Calculated properties

crystal  space group  system  functional  longitudinal electron mobility (parallel to stress, 300 K) [cm²/(V s)]
AlB3N4  Cm  +1.6% [100] uniaxial strain  PBEsol on HSE06 bands + spin-orbit coupling  62.31
Si4C3Ge  I-42m  +1.6% [001] uniaxial strain  PBEsol on HSE06 bands + spin-orbit coupling  5486